DFT results

Hg4Se3S5O28 (space group P1) by HSE06+D3 → atomic volume 15 Å^3/atom
(101) Ni3Sb2Se2 surface (space group C2/m), no spin by r2SCAN → work function Φ 4.7 eV